Calculated properties

Within r2SCAN+rVV10, orthorhombic rubidium yttrium manganese telluride (RbYMnTe3) [Cmcm, orthorhombic] is found to have a crystallographic density Dx of 4.94 g/cm³, a formation energy ΔEcp relative to the most competing phases of -15 meV atom⁻¹ and a cohesive energy of the solid of 4.00 eV atom⁻¹.
Within r²SCAN, triclinic BiAs3O6 [P-1, triclinic] is found to have a net spin moment of 0.00 μB/atom.
Within r²SCAN, ScHfO3F [P21/c] is found to have a formation enthalpy of -3.94 eV atom⁻¹.
Within HSE06, hexagonal SiC [P-6m2, hexagonal] is found to have a calculated Eg of 1.28 eV. When SiC (phase not stated) is measured, the band gap is 3.2 eV.
tetragonal Cs3ICl2 [P4/mmm, tetragonal] was studied in r2SCAN+rVV10, where its crystallographic density Dx equals 4.33 g/cm³, its formation energy ΔEcp relative to the most competing phases equals 20 meV atom⁻¹ and its cohesive energy of the solid equals 3.21 eV atom⁻¹.
monoclinic CsRbGaAlSe4 [C2, monoclinic] was studied in r²SCAN, where its net spin moment equals 0.00 μB/atom.
Within r²SCAN, tetragonal Cu3Sn intermetallic [P4/nmm, tetragonal] is found to have a surface energy weighted by Wulff facet area fractions of 0.73 J/m2, a Wulff area ratio A_{hkl}/A_total for the dominant form of 49 %, an ECS flatness of 2.4, a particle elongation (Gibbs–Wulff construction) of 1, an ECS sphericity of 0.83 and a formation energy of a 5 nm nanoparticle of 0.216 eV atom⁻¹.
Within r²SCAN, orthorhombic Nb2GeB2 [Pmmn, orthorhombic] is found to have a net spin moment of 0.00 μB/atom.